## CaBi4Ti4O15 (space group Cmc21)
HSE results
formation energy per atom: -2.37 eV atom⁻¹

## triclinic Ni$_4$TaNb$_3$Sb$_4$O$_{24}$ (space group P1)
r2SCAN+U results
remark: the magnetic order is undecided
maximum local magnetic moment: 1.70 μB
magnetization: 0.00 T
energy gain of the FM state over the most stable alternative spin configuration: 0.0 meV per magnetic atom

## rhombohedral Bi$_2$PTeI(0001) surface (space group R3m)
r2SCAN+rVV10 results
surface energy per unit area: 0.14 J/m2

## BaZnCl2F2 (space group Cmc21)
r²SCAN results
volume: 19.9 A^3/atom

## rhombohedral Mg$_8$Ti$_2$CO$_9$ (space group R-3m)
r²SCAN results
difference in %R between polarizations (λ = 555 nm): 17 points

## trigonal Mg$_2$TaON$_2$ (space group P-3m1)
r²SCAN results
calculated energy gap: 0.00 eV

## Cu2MgSiSe2S2 (space group C2)
Boltzmann equation in the hybrid HSE06 results
off-diagonal fraction κ$_{OD}$/κ$_L$ at room temperature from phonon Boltzmann transport at the HSE06 level: 2.67 %
ratio of largest to smallest principal lattice thermal conductivity at room temperature from the phonon Boltzmann equation at the HSE06 level: 1.15
min. principal κ$_L$ (300 K, BTE, HSE06): 3.92 W/m·K
avg. phonon linewidth/frequency (300 K, BTE, HSE06): 2.99 %
Tr(κ$_{ph}$)/3 at room temperature at the HSE06 level: 4.2 W/m·K

## trigonal Sc$_6$Sb$_2$TeI$_6$ (space group P-3m1)
r²SCAN results
ratio of the second-largest to the largest principal plasma energy: 1
planar-surface α$_s$: 69 %
daylight transmittance at a film thickness of 200 nm: 10 %
quasi-static Q$_{LSPR}$ (−ε$_1$/ε$_2$) at 555 nm: 0.00
reflectance at 555 nm: 13 %
difference in %R between polarizations (λ = 555 nm): 7 points

## trigonal Zr$_6$CO$_2$ (space group P-31m)
r²SCAN results
formation energy per atom: -1.52 eV atom⁻¹

## triclinic CsMoOBr$_3$F$_2$(10-2) surface (space group P-1)
r2SCAN+rVV10 results
surface energy per unit area: 0.13 J/m2

## rhombohedral AlSn$_2$NbO$_6$ (space group R3)
r²SCAN results
bulk modulus B$_0$: 32 GPa

## tetragonal Ba$_2$Al$_6$SnTe$_{12}$ (space group P4/n)
at 0 K, the Pockels tensor results
largest linear electro-optic coefficient at constant strain: 0.00 pm/V
maximum clamped n³r/ε (ε along the applied field): 0.00 pm/V
clamped n³r along the optimal direction: 0.0 pm/V

## trigonal HfBi$_6$Te$_2$ (space group P-3m1)
r2SCAN+D4 results
bulk modulus B$_0$: 25 GPa

## hexagonal Li$_2$CoSi$_3$ (space group P6$_3$/mmc), spin-orbit: if heavy
r²SCAN results
logarithmic average phonon frequency ω$_{log}$: 28.8 meV
clean-limit λ$_L$ (r2SCAN, SOC-corrected where applicable): 59 nm
ξ$_0$ (clean limit, r2SCAN + any SOC correction): 1307 nm
product λ⟨ω²⟩ of EPC constant and mean square phonon frequency in r2SCAN, with any SOC correction: 410 meV²

## cubic In$_7$GaP$_8$ (space group F-43m)
r2SCAN+rVV10 results
bulk modulus B$_0$: 72 GPa

## monoclinic Ba(IO$_3$)$_2$ (space group Cc)
r2SCAN+rVV10 results
elastic shear modulus: 19 GPa
Young's modulus E: 48 GPa